First-principles data

SevenNet-l3i5 (machine-learned potential) predicts that cubic perovskite CsPbBr3 ([111] axis strained uniaxially by -1.6%) has a lowest Γ-point phonon frequency excluding acoustic modes (imaginary reported as negative) of 11.75 1/cm.
DFT (LDA) predicts that Hg2SeTe (P-4m2) (-3% uniaxial strain along [001]) has a lowest Γ-point phonon frequency excluding acoustic modes (imaginary reported as negative) of 15.75 1/cm.
rigid-ion Morse (force field) predicts that MgZnO2 (No. 115) ((100)-plane biaxial strain: +1.2%) has a lowest Γ-point phonon frequency excluding acoustic modes (imaginary reported as negative) of 191.9 1/cm.
SevenNet-0 (machine-learned potential) predicts that Co4GeSi3 (No. 146) (pressure: 16 GPa) has a lowest Γ-point phonon frequency excluding acoustic modes (imaginary reported as negative) of 171.0 1/cm.